Calculated properties

Within PBEsol, NbTi$_{3}$Si$_{8}$ [Pmm2] (-1% axial strain in the [100] direction) is found to have a longest distance from Si to its first shell of neighbours of 3.107 Å and a mean transverse strain of 0.286 %. As measured, ZrO2 (P42/nmc) has a static permittivity of 26 (tetragonal, ceramic, 298 K, at 100 kHz). Within r2SCAN, zirconium(IV) oxide (ZrO$_{2}$) [P4$_{2}$/nmc] is found to have a static dielectric constant of 56.4. cubic spinel zinc indate (uniaxially strained by +2% along [111], zero transverse strain) was studied in PBE (remark: doubtful), where its hole mass (harmonic mean over directions) equals 1.611 m_e. LuW$_{6}$Sn$_{6}$ [P6/mmm] was studied in PBEsol, where its density of states within about 0.4 eV of the Fermi level equals 0.539 states/eV per atom.